Calculated properties

- InP(110) clean surface, reaction Zn(CH3)2(g) → ZnCH3* + CH3* (dissociative adsorption; ZnCH3 goes to the P atom and CH3 to the In atom) at two top atoms that face each other across a trough (bare In and bare P), slab model with a 1.47 nm² lateral cell: r²SCAN+rVV10 Zn-P distance at the transition state (a bond that the reaction forms) 2.45 Å, C-In distance at the transition state (a bond that the reaction forms) 2.41 Å, Zn-C distance at the transition state (a bond that the reaction breaks) 2.11 Å, lower bound on the transition state's imaginary frequency 203 cm-1